r2SCAN+rVV10 gives KHgPS4 (space group I-4) (remark: doubtful: it relaxed to a cell whose proportions differ from the given one's by over 8%) a volume of 29 Å³ per atom.

HSE06+D3 predicts that CGa4Cl6O (space group R3m, rhombohedral) (1 GPa) has a volume of 25 Å³ per atom.